{"formula": "NbOI2 (niobium oxydiiodide)", "sg": "C2/m", "xc": "rVV10", "average volume per atom [Å^3/atom]": 28}
{"formula": "MgCd2F6", "sg": "P-31m", "xc": "rev-vdW-DF2", "average volume per atom [Å^3/atom]": 14}